DFT results

Task: estimate the SCAN result for AlCu2O4Sc (P-3m1, No. 164) (remark: doubtful).
Answer: electron band mass 0.65 m0

Q: What does r2SCAN+D3(BJ) give for ordered CdTe0.5Se0.5 (Cm, No. 8) (uniaxial strain ε = -3% along [010])?
A: The electron band mass is 0.09 m0.

Task: estimate the PBEsol result for SnSiO4 (C2/m) (-2% biaxial strain in the (100) plane).
Answer: electron band mass 0.56 m0

Task: estimate the PBE+D3(BJ) result for Sn4S7Se (P3m1).
Answer: electron band mass 0.38 m0

Q: What does PBE give for Li8PbO6 (R-3) (+0.8% uniaxial strain along [0001])?
A: The electron band mass is 0.68 m0.

Task: estimate the PBEsol result for BaHfO6SnSr (Pmmm, No. 47) (uniaxial strain ε = +1.6% along [010]).
Answer: electron band mass 0.34 m0

Task: estimate the PBE result for Hg3Mg3S8Zn2 (C2/m, No. 12).
Answer: electron band mass 0.24 m0

Task: estimate the SCAN result for scandium aluminate (ScAlO3) (R3c, No. 161) (remark: doubtful).
Answer: electron band mass 2.69 m0

Task: estimate the r2SCAN result for AlCu2GaO4 (Imm2, No. 44) ((001) biaxial strain, ε = +0.5%).
Answer: electron band mass 0.56 m0

Q: What does PBEsol give for a 2D sheet of gallium(II) sulfide (GaS) (same cell size and shape as GaSe)?
A: The electron band mass is 0.19 m0.

Q: What does PBE give for NaNbSe2 (P63/mmc, No. 194) ((0001) biaxial strain, ε = +1.2%)?
A: The electron band mass is 0.55 m0.

Q: What does PBE give for lutetium niobate (LuNbO4) (P-4m2, No. 115) (remark: doubtful)?
A: The electron band mass is 0.61 m0.

Q: What does PBEsol give for AlAs2Ga2P (Pm, No. 6) ((001) biaxial strain, ε = -1%)?
A: The electron band mass is 0.17 m0.

Q: What does PBE give for ordered Mg0.8Cd0.2Te (R3m, No. 160)?
A: The electron band mass is 0.15 m0.

Task: estimate the PBE result for Al2O3STl2 (R-3m, No. 166).
Answer: electron band mass 0.47 m0

Q: What does PW91 give for antifluorite Li2Te (Fm-3m) (at 1 GPa)?
A: The electron band mass is 0.35 m0.

Q: What does GLLB-SC give for HfGe2TiO8 (C2/m) (-2% biaxial strain in the (010) plane)?
A: The electron band mass is 0.57 m0.

Q: What does vdW-DF-C09 give for PbSSeSn (Amm2, No. 38) (uniaxial strain ε = -0.8% along [100]) (remark: doubtful)?
A: The electron band mass is 0.12 m0.

Q: What does PBEsol give for K2TaNbO6 (P4/mmm) (remark: doubtful)?
A: The electron band mass is 0.40 m0.

Q: What does GFN1-xTB (tight binding) give for zinc blende germanium carbide (F-43m, No. 216) ((001) biaxial strain, ε = +2%)?
A: The electron band mass is 0.33 m0.

Task: estimate the PBEsol result for GeHfO8Si2 (Cmm2, No. 35).
Answer: electron band mass 0.44 m0

Task: estimate the PBEsol result for ordered Mg0.25Zn0.75O (Pm, No. 6) ((010) biaxial strain, ε = +0.75%).
Answer: electron band mass 0.19 m0

Q: What does r2SCAN give for CaZn3O4 (Amm2)?
A: The electron band mass is 0.26 m0.

Q: What does PBE+D3(BJ) give for zinc silicon nitride (ZnSiN2) (R3m, No. 160)?
A: The electron band mass is 0.22 m0.

Q: What does PBE+D3(BJ) give for AuClINa (Pmm2, No. 25)?
A: The electron band mass is 0.24 m0.

Task: estimate the r2SCAN+D3(BJ) result for B1 rubidium bromide (uniaxial [001] strain of -3%, laterally clamped).
Answer: electron band mass 0.38 m0

Task: estimate the r2SCAN result for BGaIn4N6 (Cm, No. 8).
Answer: electron band mass 0.11 m0

Task: estimate the PBE result for NaI (Fm-3m).
Answer: electron band mass 0.27 m0

Q: What does PBEsol give for NbO5Ta (I4mm, No. 107) (under 6 GPa pressure)?
A: The electron band mass is 0.38 m0.

Task: estimate the PBEsol result for alpha-PbO2-type germania (Pbcn, No. 60).
Answer: electron band mass 0.22 m0

Q: What does PBEsol give for Sn3GeO8 (C2/m) (-1.5% biaxial strain in the (001) plane)?
A: The electron band mass is 0.20 m0.

Task: estimate the PBE result for ordered Ga0.2Al0.8P (R3m, No. 160).
Answer: electron band mass 0.34 m0